Calculated properties

MACE-MPA-0 (machine-learned potential) predicts that a neutral Ni vacancy defect (next to 2 Fe, 2 Ge and 8 Ni) in Ni$_6$FeGe in P4/mmm (pure-element reservoirs, 32-atom supercell) has an energy of formation of 1.43 eV.

HSE06 gives a (010) surface slab of Cu$_2$SiS$_3$ (slab thickness of about 11 Å, indexed in the ordered cell, S atoms nearest the surface replaced with Se) an EA of 3.97 eV.

TASK gives a neutral Ga vacancy (site 1 of 2) in MgGa2Se2Te2 in P1 (35-atom cell) a total spin magnetic moment of the cell of 0.995 μ_B and a largest on-site spin moment of 0.365 μ_B.

HSE06 predicts that a neutral Ni vacancy (next to 12 Al) in Ni3Al8 in C2/m (33-atom cell) has a density of states N(E) averaged over approximately E$_F$ ± 0.4 eV of 0.366 states/eV per atom.

TPSS predicts that stibnite Sb$_2$S$_3$ has an effective mass of electrons of 0.40 m_e.

r2SCAN predicts that a neutral Nb vacancy defect in Nb$_2$Sr$_2$O$_7$ in C2/m (pure-element reservoirs, 33-atom supercell) has an energy of formation of 14.10 eV.

HSE06 predicts that the (10-10) surface of Fr2BiF6 in P-3m1 (11.4 Å film) has a WF of 5.29 eV.

r2SCAN gives a C substitutional on N (next to 1 Ga, 2 Ge and 1 Zn) in Ga$_2$Zn$_3$Ge$_3$N$_8$ in P-4 (sublattice concentration 1/16) a total spin magnetic moment of the cell of 1 μ_B and a largest on-site spin moment of 0.327 μ_B.

PET-OMat-S (machine-learned potential) gives Ce substituting for Gd in hexagonal Gd2O3 in P-3m1 (1 in 12) a substitution energy of 0.24 eV.

HISS gives SnMgO$_2$(100) surface in Ama2 (film thickness 14.5 Å) an ionization energy of 5.16 eV.

PBEsol+SOC gives Au$_3$Rh$_2$NiAg$_6$ in Cmmm a net spin moment of 0.10 μB/atom.

HSE06 predicts that CaCu2Zn2 in I4/mmm has a density of states N(E) averaged over approximately E$_F$ ± 0.4 eV of 0.364 states/eV per atom.

HSE06 predicts that LaBa$_3$O$_4$(010) surface in C2/m (film thickness 7.5 Å) has a density of states N(E) averaged over approximately E$_F$ ± 0.2 eV of 0.284 states/eV per atom.

r²SCAN+SOC gives a Zn substitutional on Al (next to 1 Ni and 7 Ru) in Al$_7$NiRu$_6$ in R-3 (sublattice concentration 1/14) a density of states N(E) averaged over approximately E$_F$ ± 0.4 eV of 0.676 states/eV per atom.

MS-PBEl gives a neutral Sr vacancy defect in Ir$_4$MgSr$_2$Sb$_3$ in P-4m2 (30 atoms/cell) a density of states N(E) averaged over approximately E$_F$ ± 0.4 eV of 0.504 states/eV per atom.

HSE06+D3(BJ) gives a nanosheet of NbSe$_2$IBr in P-1 (2-layer slab) (remark: doubtful) a direction-averaged hole mass m$_h$ (harmonic mean) of 1.477 m_e.